{"compound": "RhPt", "space_group": "R-3m, rhombohedral", "system": "(11-20)-oriented surface, 9.5 Å film", "method": "DFT (PBEsol)", "mean nearest-neighbor separation [Å]": 2.645, "vertical distance between the film's topmost and bottommost nuclei [Å]": 8.030, "minimum interatomic distance [Å]": 2.609}
{"compound": "ordered WSe1.5Te0.5", "space_group": "P3m1, trigonal", "system": "substitutional tantalum on the tungsten site (next to 6 Se), 1 in 8", "method": "MACE-MPA-0+D3(BJ) (machine-learned potential)", "substitution energy E_sub [eV]": -1.09}
{"compound": "Ta5Ge3", "space_group": "Fmmm, orthorhombic", "system": "neutral tantalum-site vacancy (4-fold site), 32-atom cell, Ta-rich", "method": "r2SCAN+rVV10", "remark": "doubtful: it includes the strain energy of another functional's geometry", "E_form [eV]": 1.77}
{"compound": "Hf3Zr2S3Se7", "space_group": "P3m1, trigonal", "system": "neutral zirconium-site vacancy (site 1 of 2), 45-atom cell, from the pure elements", "method": "r2SCAN meta-GGA", "remark": "doubtful: it includes the strain energy of another functional's geometry", "E_form [eV]": 8.20}
{"compound": "GaScO3", "space_group": "Cm, monoclinic", "method": "WC", "remark": "doubtful: it includes the strain energy of another functional's geometry", "ΔEf [eV/atom]": -2.83}
{"compound": "KSbS2", "space_group": "C2/c, monoclinic", "system": "(001)-oriented surface, 8.9 Å film", "method": "DFT (PBE)", "specific surface energy [J m-2]": 0.14}
{"compound": "calcite-type aluminum orthoborate", "space_group": "R-3c, rhombohedral", "system": "substitutional silicon on the boron site, 1 in 8", "method": "MACE-MPA-0 (machine-learned potential)", "substitution energy E_sub [eV]": 0.66}
{"compound": "Sr2HfZrO6", "space_group": "I4/m", "system": "La substituting for Sr, 1 in 6", "method": "r2SCAN meta-GGA", "remark": "doubtful: it includes the strain energy of another functional's geometry", "substitution energy E_sub [eV]": 0.90}
{"compound": "ordered Si0.5Ge0.5", "space_group": "Imm2, orthorhombic", "system": "substitutional tin on the germanium site, 1 in 16", "method": "optB86b-vdW", "remark": "doubtful: it includes the strain energy of another functional's geometry", "substitution energy E_sub [eV]": 0.35}
{"compound": "RbNaLi2O2", "space_group": "Pmn21", "system": "(100) surface, 5.2 Å film", "method": "HSE06@PBE", "conduction band minimum below the vacuum level [eV]": 1.22}
{"compound": "MoSn2S6", "space_group": "R-3, rhombohedral", "method": "PET-OMat-S (machine-learned potential)", "remark": "doubtful: it includes the strain energy of another functional's geometry", "ΔEf [eV/atom]": -0.39}
{"compound": "PdPtSi", "space_group": "Pm, monoclinic", "method": "DFT (PBEsol)", "atomic volume [Å³/atom]": 14.1}
{"compound": "2H-LaBr2", "space_group": "P63/mmc", "system": "sheet, 2 layers", "method": "DFT-LDA", "cleaving energy [J m-2]": 0.15}
{"compound": "InBP2", "space_group": "P-4m2, tetragonal", "system": "substitutional aluminum on the boron site, 1 in 8", "method": "PET-OMat-S+D3(BJ) (machine-learned potential)", "substitution energy E_sub [eV]": -1.79}
{"compound": "W2MoSiGe5", "space_group": "C2, monoclinic", "method": "PW91", "ΔEf [eV/atom]": 0.04}
{"compound": "Fe4SiGeO8", "space_group": "F-43m, cubic", "method": "DFT-LDA", "ΔEf [eV/atom]": -1.75}